Computed values

We ran DFT-r2SCAN on Al1 Fe1 Os1 Ti1 in #216 and found that its net spin moment is 0.24 Bohr magnetons per atom.